DFT results

## Zn2As2O7 in C2/m, -1.2% biaxial strain in the (010) plane
PBE+D3(BJ) results
reciprocal of the direction-averaged inverse hole effective mass: 1.820 m₀

## NbO10TaV2 in Pm
GGA-PBE results
remark: doubtful
CBM effective mass: 1.75 m₀

## GeBiSbS4, sheet, +1% uniaxial strain in its plane, at right angles to a shortest lattice vector
LDA results
remark: doubtful
work function φ: 6.3 eV

## Al3N8Sc2Y3 in Cm
LDA results
calculated E_gap: 1.2 eV